Calculated properties

Formula, Space group, Case, Functional, Thermoelectric power at 900 K and a carrier density of 1e+18 cm⁻³ [μV/K], Thermoelectric power at 900 K and a carrier density of 1e+19 cm⁻³ [μV/K], Thermoelectric power at 900 K and a carrier density of 1e+20 cm⁻³ [μV/K]
Ruddlesden-Popper Ba₃Zr₂S₇, I4/mmm, conduction electrons, HSE06 with spin–orbit coupling, -554, -358, -168